HSE06 predicts that WNi$_3$ (Pm$\bar{3}$n) has a density of states within about 0.4 eV of the Fermi energy of 0.354 states/eV per atom, a G$_{Hill}$ of 76.03 GPa, a VRH Young's modulus of 208.6 GPa, an elastic tensor component C$_{11}$ of 514.9 GPa, an elastic tensor component C$_{12}$ of 149.0 GPa and an elastic tensor component C$_{44}$ of 38.24 GPa.

PBEsol gives Ge substituting for Si in MgNiSi (I4/mmm) (1 in 10) a density of states within about 0.4 eV of the Fermi energy of 0.511 states/eV per atom.

BEEF-vdW predicts that a Ti-on-Sc substitution (TiSc) in ScZrRuGa (P4mm) (1 in 8) has a density of states within about 0.4 eV of the Fermi energy of 0.498 states/eV per atom.

PBEsol predicts that a neutral Ga vacancy in TaMn4Ga (F-43m) (24-atom cell) has a density of states within about 0.4 eV of the Fermi energy of 1.231 states/eV per atom, a spin polarization near the Fermi level of 22.29 %, a total spin magnetic moment of the cell of 6.827 Bohr magnetons and a largest on-site spin moment of 0.744 Bohr magnetons.